Simulation summary

[r2SCAN ΔSCF on r2SCAN+rVV10 geometries] fully H-covered Si(110) (one terminal H per top Si), F atom (in F2HN, which has no bond to the surface; bonded to N; one of 2 alike) of reacted NF3 (split into F2HN (with H from the slab, with no bond to the surface) and F (on Si)), coverage = 0.80/nm2 (remark: other products may be lower; less sure, as electrons probably drifted into a level that the hole pulls down): F 1s core-level binding energy (CLBE, from the surface's pre-adsorption vacuum level, aligned to one measured peak) = 692.24 eV
[HSE06 ΔSCF on r2SCAN+rVV10 geometries] amorphous HfO2 with 6.7 F atoms/nm², F atom (in ClF; bonded to Cl, and to Hf of the surface) of reacted ClF3 (split into ClF2 (on Hf) and F (on Hf)), coverage = 0.84/nm2 (remark: its lab check passed, but had no case like this; one small patch, and a learned potential made the glass; the surface is metastable, as it has a lower form; other products may be lower; less sure, as electrons probably drifted into a level that the hole pulls down): F 1s core-level binding energy (CLBE, from the surface's pre-adsorption vacuum level, aligned to one measured peak) = 690.95 eV
[PBEsol ΔSCF on r2SCAN+rVV10 geometries] fluorinated wurtzite ZnO(10-10) (F coverage 11.9 nm⁻²), F atom (in F5Mo; bonded to Mo, and to Zn of the surface; F-Mo 1.98 Å, F-surface Zn 2.13 Å) of reacted MoF6 (split into F5MoO (with O from the slab, on Zn) and F (on Zn)), coverage = 0.75/nm2 (remark: its lab check passed, but had no case like this; the surface is metastable, as it has a lower form; other products may be lower): F 1s core-level binding energy (CLBE, from the surface's pre-adsorption vacuum level, aligned to one measured peak) = 691.69 eV
[PBEsol ΔSCF on r2SCAN+rVV10 geometries] bare AlN(10-10), F atom (bonded to C, and to Al of the surface; F-C 1.43 Å, F-surface Al 1.97 Å) of intact adsorbed hexafluoroacetylacetone (enol), coverage 1.08 per nm² (remark: its lab check passed, but had no case like this; at best metastable, as a reacted form is lower): F 1s core-level binding energy (CLBE, from the surface's pre-adsorption vacuum level, aligned to one measured peak) = 693.85 eV
[r2SCAN ΔSCF on r2SCAN+rVV10 geometries] clean α-Al2O3(0001), F atom (bonded to S, and to Al of the surface) of intact adsorbed SF4, coverage = 0.73/nm2 (remark: its lab check passed, but had no case like this; partly dissociated, with a bond stretched by over 18%; at best metastable, as a reacted form is lower; less sure, as electrons probably drifted into a level that the hole pulls down): F 1s core-level binding energy (CLBE, from the surface's pre-adsorption vacuum level, aligned to one measured peak) = 692.73 eV